Calculated properties

| Crystal | Space group | Case | Method | Remark | Lattice thermal conductivity along the a axis within a single 100 nm grain [W/(m K)] | Lattice thermal conductivity along the b axis within a single 100 nm grain [W/(m K)] | Phonon thermal conductivity in the c direction inside one 100 nm grain [W/(m K)] |
|---|---|---|---|---|---|---|---|
| SrLaAl3O7 | Cmm2, orthorhombic | at 300 K | r²SCAN | - | 2.4 | 2.6 | 2.1 |
| CsTmSiS4 | P212121 | at 600 K | r2SCAN+rVV10 | - | 0.55 | 0.75 | 0.28 |
| α-Hf2O(PO4)2 | C2/m | at 600 K | r²SCAN | - | 1.8 | 3.5 | 1.3 |
| ZnGeAsP | Cc, monoclinic | at 300 K | r²SCAN | - | 8.0 | 7.9 | 7.8 |
| BaSiTeO6 | P312, trigonal | at 600 K | r²SCAN | - | 4.2 | 4.2 | 1.9 |
| FeSc(AsO4)2 | I-4m2 | at 600 K | r2SCAN+U | - | 2.0 | 2.0 | 2.2 |
| AgZn2AlO4 | I-42m, tetragonal | at 300 K | r²SCAN | - | 3.5 | 3.5 | 2.8 |
| MgBeSi2P4 | I-4, tetragonal | at 600 K | r²SCAN | - | 9.0 | 9.0 | 8.0 |
| MnGeO | Imm2, orthorhombic | at 300 K | r²SCAN | metallic, and in good metals electrons carry most of the heat; the lattice part leaves out scattering by electrons, so may be too high | 2.0 | 3.9 | 0.78 |
| MgPdF6 | P-31c, trigonal | at 300 K | r²SCAN | - | 4.6 | 4.6 | 7.0 |
| ordered Mg0.875Cd0.0625Zn0.0625O | Pmmm, orthorhombic | at 300 K | r²SCAN | - | 9.0 | 7.5 | 6.1 |
| BaAgScSe3 | Cmcm, orthorhombic | at 300 K | r2SCAN+rVV10 | - | 1.6 | 0.82 | 1.1 |
| ordered Mg0.5Cd0.25Zn0.25O | I-42m, tetragonal | at 600 K | r²SCAN | - | 8.2 | 8.2 | 4.0 |
| As2P | C2/m, monoclinic | at 600 K | r2SCAN+rVV10 | - | 0.99 | 8.9 | 1.2 |
| CaPdF6 | P-31c, trigonal | at 300 K | r²SCAN | - | 1.3 | 1.3 | 2.4 |
| cobaltite (cobalt sulfarsenide) | - | at 600 K | r²SCAN | - | 9.3 | 8.0 | 10 |
| CuRu2(P2O7)2 | P-1, triclinic | at 300 K | r²SCAN | - | 3.7 | 3.7 | 2.6 |
| CuZrTiO5 | P212121 | at 600 K | r²SCAN | - | 2.4 | 2.2 | 1.8 |
| Nd4Si2O7Se3 | I4_1/amd, tetragonal | at 600 K | r²SCAN | - | 0.89 | 0.89 | 0.67 |
| magnesium hydrogen selenite | P2_1/c, monoclinic | at 300 K | r²SCAN | - | 2.8 | 2.0 | 2.5 |
| CaLaMgAl2Si3O12(OH) | P2_1/m, monoclinic | at 600 K | r²SCAN | - | 1.9 | 2.5 | 1.9 |
| PdGeO4 | C2/m, monoclinic | at 600 K | r2SCAN+rVV10 | - | 2.0 | 24 | 24 |
| Ca4BiAsO | I4mm, tetragonal | at 600 K | r²SCAN | - | 1.4 | 1.4 | 0.83 |
| CrAsTe | Pca2_1, orthorhombic | at 600 K | r²SCAN | - | 4.2 | 3.9 | 4.4 |
| ordered ZnGe0.5Si0.5N2 | I-4, tetragonal | at 600 K | r²SCAN | - | 9.6 | 9.6 | 9.2 |
| RbAuTe | Pmma, orthorhombic | at 300 K | r2SCAN+rVV10 | - | 0.90 | 0.29 | 0.37 |
| SrAgScSe3 | P21/m | at 300 K | r²SCAN | - | 0.73 | 1.3 | 0.66 |
| RbGdSe2 | R-3m, rhombohedral | at 300 K | r2SCAN+rVV10 | - | 3.2 | 3.2 | 1.6 |
| Ag2ScAlSe4 | Pmn2_1, orthorhombic | at 300 K | r2SCAN+rVV10 | - | 0.46 | 0.26 | 0.38 |
| silver ferrite | C2/c, monoclinic | at 300 K | r2SCAN+U | - | 5.5 | 7.8 | 8.5 |
| NaCrSeS | R3m | at 300 K | r²SCAN | - | 6.8 | 6.8 | 1.6 |
| Ba3AlSb3 | Cmce | at 300 K | r2SCAN+rVV10 | - | 0.75 | 0.92 | 0.91 |